{"compound": "interstitial H in amorphous InGaZnO4 of low density (4.75 g/cm³)", "method": "DFT-HSE06", "remark": "a learned potential made the glass; not checked against measurements; leaves out levels buried in the valence band; some of its traps are shallow in r2SCAN, and may ionise in a larger cell", "standard deviation over sites of the filled Kohn-Sham defect level (charge -1, as a hydroxyl beside two trapped electrons) [eV]": 0.43}
{"compound": "oxygen vacancy in amorphous indium–gallium–zinc oxide (In:Ga:Zn atomic ratio 3:2:1)", "method": "HSE06 (relaxed in HSE06)", "remark": "a learned potential made the glass; probably too shallow; leaves out levels buried in the valence band; some of its traps are shallow in r2SCAN, and may ionise in a larger cell", "standard deviation over sites of the filled Kohn-Sham defect level (charge 0) [eV]": 0.31}
{"compound": "H interstitial in amorphous In-Ga-Zn-O (In:Ga:Zn = 1:3:6)", "method": "HISS", "remark": "a learned potential made the glass; not checked against measurements; leaves out levels buried in the valence band; some of its traps are shallow in r2SCAN, and may ionise in a larger cell", "standard deviation over sites of the filled Kohn-Sham defect level (charge -1, as a hydroxyl beside two trapped electrons) [eV]": 0.57}
{"compound": "an O vacancy holding one H in amorphous In-Ga-Zn oxide (In:Ga:Zn = 1:3:2)", "method": "DD-PBE0", "remark": "a learned potential made the glass; not checked against measurements; leaves out levels buried in the valence band; some of its traps are shallow in r2SCAN, and may ionise in a larger cell", "standard deviation over sites of the filled Kohn-Sham defect level (charge -1) [eV]": 0.50}
{"compound": "H interstitial in amorphous In-Ga-Zn-O (In:Ga:Zn = 1:4:1)", "method": "DFT-HSE06", "remark": "a learned potential made the glass; not checked against measurements; leaves out levels buried in the valence band; some of its traps are shallow in r2SCAN, and may ionise in a larger cell", "standard deviation over sites of the filled Kohn-Sham defect level (charge -1, as a hydroxyl beside two trapped electrons) [eV]": 0.39}
{"compound": "single hydrogen atom at an oxygen vacancy site in amorphous In-Ga-Zn oxide, cation ratio In:Ga:Zn = 2:1:3", "method": "HSE06 (relaxed in HSE06)", "remark": "a learned potential made the glass; not checked against measurements; leaves out levels buried in the valence band; some of its traps are shallow in r2SCAN, and may ionise in a larger cell", "standard deviation over sites of the filled Kohn-Sham defect level (charge -1) [eV]": 0.30}
{"compound": "V_O defect in amorphous Ga-Zn oxide, Ga/Zn = 1/1", "method": "DFT-r2SCAN", "remark": "a learned potential made the glass; probably too shallow; leaves out levels buried in the valence band", "standard deviation over sites of the filled Kohn-Sham defect level (charge 0) [eV]": 0.28}